Computed values

rhombohedral YTlS2 in R-3m | r2SCAN+rVV10 | BTE-calculated LTC along the a axis at room temperature using r2SCAN: 2.90 W m⁻¹ K⁻¹ | lattice thermal conductivity along the b axis at room temperature (BTE, r2SCAN): 2.90 W m⁻¹ K⁻¹ | c-axis κ_lat at room temperature from first-principles Boltzmann transport (r²SCAN): 1.54 W m⁻¹ K⁻¹ | Λ at κ_cum/κ_L = 0.5 (r2SCAN phonon BTE, 300 K): 8.4 nm | isotopically pure average lattice thermal conductivity at room temperature (r2SCAN, BTE): 2.46 W m⁻¹ K⁻¹ | proportion of heat-carrying phonon scattering due to four-phonon interactions in an r2SCAN BTE calculation at room temperature: 24.5 %
orthorhombic Ta2Bi2SrO9 in Cmc21 | r2SCAN | BTE-calculated LTC along the a axis at room temperature using r2SCAN: 0.86 W m⁻¹ K⁻¹ | lattice thermal conductivity along the b axis at room temperature (BTE, r2SCAN): 2.06 W m⁻¹ K⁻¹ | c-axis κ_lat at room temperature from first-principles Boltzmann transport (r²SCAN): 2.08 W m⁻¹ K⁻¹ | Λ at κ_cum/κ_L = 0.5 (r2SCAN phonon BTE, 300 K): 1.5 nm | isotopically pure average lattice thermal conductivity at room temperature (r2SCAN, BTE): 1.67 W m⁻¹ K⁻¹ | proportion of heat-carrying phonon scattering due to four-phonon interactions in an r2SCAN BTE calculation at room temperature: 14.0 %